Calculated properties

With r²SCAN, we obtain for Sr₂Pd₂Cu (Immm, no. 71) an atomic volume of 23.1 Å³ per atom.
With r²SCAN, we obtain for NdCo₉Si₄ (I4/mcm, no. 140) an atomic volume of 12.2 Å³ per atom.
With r²SCAN, we obtain for V₅Mn₄Pd (P4/mmm, no. 123) an atomic volume of 13.6 Å³ per atom.
Calculations on Sc₅MgAu₆ (Immm, no. 71) with r²SCAN yield an atomic volume of 19.1 Å³ per atom.